Simulation summary

WRh3Al4 in Pmmm was studied in HSE, where its atomic volume equals 13.6 A^3/atom.

Within vdW-DF-C09, AgYMg2 in F-43m, No. 216 is found to have a ΔE_f of -0.20 eV atom⁻¹.

Cd4SSe3 in Pm, No. 6 (+0.8% biaxial strain in the (001) plane) was studied in GGA-PBEsol, where its softest optical mode frequency at q = 0 (negative if unstable) equals 34.66 cm^-1.

Within LDA, SnGe3C2 in P3m1, No. 156 (at 7.5 GPa) is found to have an atomic volume of 15.7 A^3/atom.

Y2S in P4/nmm, No. 129 was studied in r²SCAN, where its ΔE_f equals -1.54 eV atom⁻¹.

Within HSE, Cd3Zn3S2Te4 in Cm is found to have a ΔE_f of -0.63 eV atom⁻¹.

Within HSE, Y3ZnN in Pmmm, No. 47 (on the lattice of MgY3N) is found to have a softest optical mode frequency at q = 0 (negative if unstable) of 61.85 cm^-1.

Within GGA-PBEsol, Ti2LaKO6 in C2/m, No. 12 (-1% uniaxial strain along [010]) is found to have an atomic volume of 16.5 A^3/atom.

Within r²SCAN, In2LiNaSe4 in I-4, No. 82 is found to have a cell parameter a of 6.317 Å, a c of 11.47 Å, a mass density of 4.177 g/cm³ and a mean NN distance of 2.625 Å.

Within HSE, AlGaMgS2Te2 in P1, No. 1 is found to have a calculated bandgap of 2.74 eV.

Ti4SiSn in C2/m, No. 12 (on the lattice of Ti4AlSn) was studied in HSE, where its density of states N(E) averaged over approximately E_F ± 0.2 eV equals 0.572 states/eV per atom.

Within GGA-PBEsol, AgPd3 in Pmm2, No. 25 is found to have an atomic volume of 15.1 A^3/atom.

HgZn3SeTe3 in Pmm2 (+1.12% shear strain between [100] and [010]) was studied in GGA-PBEsol, where its strain energy E_s equals 0.149 meV per atom and its shear stress σ_s equals 0.153 GPa.

Al2Mo5Ru in P-4m2, No. 115 was studied in GGA-PBEsol, where its elastic stiffness c33 equals 475.9 GPa, its elastic stiffness c44 equals 102.6 GPa, its Poisson's ratio (Hill) equals 0.281, its polycrystalline longitudinal sound velocity equals 6.757 km s⁻¹, its transverse acoustic velocity v_T in polycrystalline form equals 3.732 km s⁻¹ and its Debye temperature (elastic) equals 505.6 K.

Within GGA-PBEsol, BeZnS2 in Pmn21 is found to have an ε(0) of 8.3.

Within LDA, Rb3CsS2 in P-4m2, No. 115 is found to have a calculated bandgap of 1.60 eV.

BiSr2SbO6 in R-3, No. 148 was studied in GGA-PBEsol, where its ε(0) equals 30.0.

Within r²SCAN, Ca2SbF in Pmmn (remark: doubtful) is found to have a conduction-band effective mass of 0.26 m_e.

Sr2GeSiN4 in I-4 was studied in TASK (remark: doubtful), where its conduction-band effective mass equals 1.54 m_e.

TaW3 in P4/mmm, No. 123 (on the lattice of W3Mo) was studied in HSE, where its density of states N(E) averaged over approximately E_F ± 0.2 eV equals 0.269 states/eV per atom and its Fermi-surface average of v_F equals 9.430 10⁵ m/s.

Ag2CuCa3 in P4/mmm, No. 123 was studied in r²SCAN, where its c-axis resistivity–mean free path product equals 9.752 10⁻¹⁶ Ω m².

HfZrGeS6 in P3m1, No. 156 was studied in r2SCAN+rVV10, where its atomic volume equals 21.6 A^3/atom.

In2RuFeSc2 in Amm2, No. 38 (+3.6% uniaxial strain along [100]) was studied in SOGGA, where its atomic volume equals 17.4 A^3/atom.

Within HSE12s, TaNbIn in I4mm is found to have a calculated bandgap of 0.00 eV.

MgZn5S3Te3 in P3m1 was studied in PET-OMAD-S (machine-learned potential), where its elastic stiffness c44 equals 18.71 GPa, its Poisson's ratio (Hill) equals 0.315, its polycrystalline longitudinal sound velocity equals 4.254 km s⁻¹, its transverse acoustic velocity v_T in polycrystalline form equals 2.211 km s⁻¹ and its Debye temperature (elastic) equals 255.0 K.

Within GGA-PBEsol, PtTiZr in P4/nmm, No. 129 (remark: without LO-TO splitting) is found to have an ω_max(Γ) of 299 cm^-1.

Ga3Al2PAs4 in R3m (-2.4% uniaxial strain along [11-20], other dimensions held) was studied in r²SCAN, where its calculated bandgap equals 1.53 eV.

Within SG4, InAl2Ti6N3 in C2/m, No. 12 is found to have an atomic volume of 13.3 A^3/atom.

Within PET-OMat-S (machine-learned potential), Ru2Re in P63/mmc, No. 194 is found to have a ΔE_f of -0.05 eV atom⁻¹.

AlGa7P8 in R3m, No. 160 was studied in LDA (remark: doubtful: it includes the strain energy of another functional's geometry), where its ΔE_f equals -0.42 eV atom⁻¹.

SO2 in Ima2, No. 46 was studied in GGA-PBEsol, where its softest optical mode frequency at q = 0 (negative if unstable) equals -30.07 cm^-1.

Within vdW-DF3-opt2, Bi4S4I3Cl in P3m1, No. 156 (remark: doubtful: it includes the strain energy of another functional's geometry) is found to have an energy relative to the composition-weighted average of BiSCl and BiSI in their P3m1 forms of 4.290 meV per atom.